DFT results

[HSE06-D3(BJ)//r2SCAN+rVV10 with a ωB97M-V cluster correction] Si(111) with one H bonded to every outermost Si atom, etch step (*Si)GeBr3 + HF(g) → *SiH + GeBr3F(g) (HF breaking the last Ge-Si back bond), lateral cell area of 1.15 nm² (remark: not checked against measurements): adsorption energy of the reactant in the initial state, negative when bound = -0.22 eV, E_rxn, isolated reactants to isolated products = 0.47 eV, reaction energy from the separated reactants to the adsorbed products, before desorption = 0.09 eV, E_des(product) = 0.39 eV
[HSE06-D3(BJ)//r2SCAN+rVV10] amorphous SiO2 with 4.1 OH per nm², reaction O-H* + SiMe2(NMe2)2 → O-SiMe2(NMe2)* + HNMe2 (first ligand exchange), 1.45 nm² cell (remark: not checked against measurements; one patch of a glass that a learned potential made): ΔE_ads before reaction (negative if bound) = -1.28 eV, reaction energy at the most stable site found, from separated reactants to separated products = -1.49 eV
[HSE06-D3(BJ)//r2SCAN+rVV10] otherwise H-passivated Ge(001)-2×1 surface, reaction Ge2H6(g) → GeH3* + GeH3* (dissociative adsorption) at the two atoms of one dimer (bare Ge and bare Ge), 2.56 nm² slab cell (remark: not checked against measurements): ΔE_ads before reaction (negative if bound) = -0.73 eV, best-site reaction energy, separated reactants to product (best of the sites found) = -2.34 eV
[rev-vdW-DF2//r2SCAN+rVV10] chlorine-passivated Si0.5Ge0.5(100)-2×1 surface with a single Cl bonded to every dimer atom, etch step (*Ge)2(*SiCl)GeCl + HCl(g) → (*Ge)2GeCl2 + *SiHCl (HCl breaking the Ge-Si dimer bond), attack on the 2.47 Å bond of Ge, initial distances to Cl, Ge, Ge and Si of 2.16, 2.44, 2.45 and 2.47 Å respectively, 1.22 nm² slab cell (remark: not checked against measurements; one random arrangement of the alloy): energy of adsorption before reaction (negative = favourable) = -0.16 eV, ΔE_rxn from isolated reactants to product = 0.12 eV